DFT results

Formula & System & Theory & Remark & Electric quadrupole interaction constant C_Q(⁶⁷Zn) [MHz] \\
\hline
amorphous In-Ga-Zn oxide (In:Ga:Zn = 1:1:4) & Zn atom (bonded to 4 O; 3.98 Å from the defect) at an O vacancy holding two H (charge 0; as two H on metals; the missing O was bonded to 2 Ga and 1 Zn; nearest metals Zn at 1.9 Å, Ga at 1.9 Å, Ga at 2.1 Å, Ga at 3.0 Å and Ga at 3.1 Å) & LAK on r²SCAN geometries & such values missed their lab check; a learned potential made the glass; includes a lasting rearrangement of the glass; the sign means little, as η is near 1 & -11.5 \\
amorphous indium-zinc oxide (1:3 In:Zn) & Zn atom (bonded to 5 O; 2.51 Å from the defect) at interstitial H (charge +1; as a hydroxyl; nearest metals Zn at 2.3 Å, Zn at 2.4 Å, Zn at 2.5 Å, Zn at 2.6 Å and Zn at 2.7 Å) & HSE06 on r²SCAN geometries & such values missed their lab check; a learned potential made the glass & 16.1 \\